Calculated properties

| compound | symmetry | system | functional | result |
|---|---|---|---|---|
| K2TaVO6 | P4/mmm | - | PET-MAD-S 1.6 (machine-learned potential) | lowest zone-center optical phonon frequency (negative if imaginary) -532.9 1/cm |
| diopside (CaMgSi2O6) | C2/c | -2% biaxial strain in the (001) plane | PBEsol | calculated minimum direct band gap 5.211 eV |